{"compound": "amorphous SiO2 surface with OH at an areal density of 4.1 nm⁻²", "system": "C atom (in C4H8O; bonded to 3 H and C) of reacted butanal (inserted into a surface Si-O bond), coverage 0.69 per nm²", "method": "r2SCAN+rVV10", "remark": "one small patch, and a learned potential made the glass; the surface is metastable, as it has a lower form; other products may be lower", "C–H bond length [Å]": 1.09, "bonded C–C distance [Å]": 1.52, "height above the topmost non-hydrogen atom of the adsorbate-free surface [Å]": 1.9}